Computed values

According to DFT (r2SCAN), Mg8AuZn2 in C2/m has a minimum magnesium–gold bond distance d_min of 2.74 Å and a minimum magnesium–zinc bond distance d_min of 2.74 Å.
According to DFT (r2SCAN), Sr2Pt4GaGe3 in P-4m2 has a minimum platinum–germanium bond distance d_min of 2.52 Å, a minimum platinum–gallium bond distance d_min of 2.55 Å and a minimum strontium–gallium bond distance d_min of 3.34 Å.